Calculated properties

Task: estimate the rSCAN result for orthorhombic chromium orthovanadate (remark: doubtful: it includes the strain energy of another functional's geometry).
Answer: energy relative to the Cmmm structure -49.87 meV/atom